DFT results

Within DFT-r2SCAN, tetragonal CuPd$_2$Hf (P4/mmm) is found to have a nearest neighbours (Pd–Pd) of 2.67 Å, a nearest neighbours (Pd–Cu) of 2.72 Å and a nearest neighbours (Hf–Pd) of 2.78 Å. orthorhombic GaLa$_3$CaSi$_3$ (Pmm2) was studied in DFT-r2SCAN, where its states at the Fermi level per eV per atom of its element (Ca 3d) equals 0.36, its states at the Fermi level per eV per atom of its element (La 5d) equals 0.65, its states at the Fermi level per eV per atom of its element (La 4f) equals 0.085, its states at the Fermi level per eV per atom of its element (Ga 4s) equals 0.013, its states at the Fermi level per eV per atom of its element (Ga 4p) equals 0.32 and its states at the Fermi level per eV per atom of its element (Si 3p) equals 0.18. Within r2SCAN+U+rVV10, CuSb2F12 (P-1) is found to have a calculated band gap of 3.03 eV. Within r2SCAN+rVV10 shifted to the HSE06 gap, orthorhombic P (Amm2) is found to have a refractive index at 589 nm (along a) of 3.89, a refractive index at 589 nm (along b) of 3.50 and a refractive index at 589 nm (along c) of 3.34. Measurements on P (hexagonal) find a refractive index of 3.2 (at 589 nm, along c). Measurements on P (tetragonal red (red P-IV)) find a refractive index of 2.72 (single crystal, in the basal plane). Within DFT-r2SCAN, Ba2CuZn4Ga3 (P-4m2) is found to have a states at the Fermi level of 0.40 per eV per atom. tetragonal W$_3$Nb (P4/mmm) was studied in DFT-r2SCAN, where its volume equals 16.3 Å³/atom. Within r2SCAN+rVV10, monoclinic C$_{12}$H$_{10}$Cl$_2$N$_4$Zn (C2/c) is found to have a nearest neighbours (C–H) of 1.08 Å, a nearest neighbours (C–N) of 1.32 Å, a nearest neighbours (C–C) of 1.36 Å, a nearest neighbours (Zn–N) of 2.00 Å and a nearest neighbours (Zn–Cl) of 2.25 Å. monoclinic CoZrScGe$_2$ (C2/m) was studied in DFT-r2SCAN, where its states at the Fermi level equals 0.40 per eV per atom.